Calculated properties

| Crystal | Symmetry | Method | Average nearest-neighbor distance at the 6-coordinate Lu site [Å] |
|---|---|---|---|
| LuGa2AlO6 | Cm | PBEsol | 2.202 |
| LuNbO4 | P2/c | PBEsol | 2.283 |
| Lu2Si2O7 | C2/m | PBEsol | 2.216 |